First-principles data

We ran r²SCAN on tetragonal Sn<sub>2</sub>Ge<sub>2</sub>Se<sub>3</sub>Te in P4/mmm, #123 and found that its average volume per atom is 26.1 Å^3/atom.
We ran HSE06@PBE on CsHgF3 in Pm-3m (on the lattice of CsPbF3) and found that its calculated band gap is 2.55 eV.
We ran PBEsol on tetragonal Zr<sub>3</sub>Si in P4<sub>2</sub>/n, #86 and found that its average volume per atom is 20.0 Å^3/atom.
When monoclinic VNbS<sub>4</sub> in P2<sub>1</sub>/c, #14 is calculated with r²SCAN, the N(E) within ~0.4 eV of E<sub>F</sub> is 0.431 states/eV per atom, the spin polarisation near the Fermi level is 77.32 % and the highest spin magnetic moment among all atomic sites is 1.602 μB.
When Pt3SSe5 in P3m1 (-1.5% uniaxial strain along [11-20], other dimensions held) is calculated with PBE+D3(BJ), the N(E) within ~0.2 eV of E<sub>F</sub> is 0.216 states/eV per atom, the E<sub>strain</sub> is 2.767 meV atom⁻¹ and the σ<sub>uniaxial</sub> (tensile > 0) is -3.046 GPa.
When orthorhombic Mo<sub>3</sub>Al<sub>5</sub> in Pmmm, #47 is calculated with MACE-MPA-0 (machine-learned potential) (remark: doubtful: it relaxed to a cell whose proportions differ from the given one's by over 8%), the isotropic shear modulus μ (Hill approximation) is 48.28 GPa, the modulus of elasticity (Hill average) is 131.7 GPa, the VRH Poisson's ratio is 0.364, the aggregate compressional wave velocity V<sub>P</sub> is 6.231 km/s, the polycrystalline shear wave velocity is 2.881 km/s and the Debye temperature derived from elastic moduli is 391.0 K.
We ran PBE on Mn3Co3Ga2 in R-3m (remark: doubtful) and found that its unit-cell parameter a is 4.088 Å, its length of lattice vector c is 20.37 Å, its theoretical density is 8.130 g/cm^3 and its average nearest-neighbor distance is 2.490 Å.
We ran r²SCAN on tetragonal BaCaRu<sub>2</sub>O<sub>6</sub> in I-42m, #121 and found that its theoretical density is 6.430 g/cm^3, its average nearest-neighbor distance is 2.111 Å, its unit-cell parameter a is 5.538 Å, its length of lattice vector c is 8.010 Å and its Ba-site bond length averaged over the 8 nearest neighbours is 2.722 Å.
When tetragonal La<sub>2</sub>ZnTi<sub>3</sub>O<sub>10</sub> in I-4m2, #119 (-0.8% biaxial strain in the (110) plane) is calculated with MS2, the calculated minimum direct band gap is 2.641 eV.
We ran optB88-vdW on monoclinic MgVAsO<sub>6</sub> in Cm, #8 (at 4.5 GPa) and found that its reciprocal of the direction-averaged inverse hole effective mass is 1.956 mₑ.
When InGa2AlO6 in R3 is calculated with SevenNet-0 (machine-learned potential), the incompressibility is 185 GPa.
We ran SevenNet-l3i5 (machine-learned potential) on rhombohedral Zn<sub>2</sub>Si<sub>2</sub>C<sub>3</sub> in R3m, #160 and found that its average volume per atom is 11.3 Å^3/atom.